First-principles data

Q: What does r2SCAN+rVV10 give for the Au(111)/w-Al0.67Sc0.33N(0001)/Au(111) capacitor in short circuit (8 cation planes thick, ordered alloy with zigzag chains of the rarer cation, fcc Au strained to fit the film, abrupt single-domain model, at the interface that the polarization points away from) (remark: not checked against measurements; an electrode reconstructed)?
A: The interfacial N–Au contact density (N in the film, Au in the electrode) is 7.2 per nm², the minimum distance between N in the film and Au in the electrode is 2.21 Å, the avg. contact length, film N to electrode Au is 2.23 Å, the interfacial Sc–Au contact density (Sc in the film, Au in the electrode) is 3.6 per nm², the minimum distance between Sc in the film and Au in the electrode is 2.89 Å and the avg. contact length, film Sc to electrode Au is 2.89 Å.